compound; system; theory; remark; highest overall energy barrier for domain-wall motion past the defect in the easier direction [eV]; overall energy barrier for the domain wall to pass the defect, harder direction [eV]
Y_Hf at the 180° domain wall on (010) in polar orthorhombic HfO2 (space group Pca2_1); with the tetragonal pattern kept and the polar layers in register, at -1% biaxial strain across the polar axis, charge -1, defect at (0, 0, 0) of the non-polar parent's cell, one defect per 53 Å² of wall, wall moving with oxygen staying in its cation tetrahedron; HSE06 on r2SCAN+rVV10 geometries; "not checked against measurements; uncorrected for its images' field, which can attract the wall"; 0.389; 0.459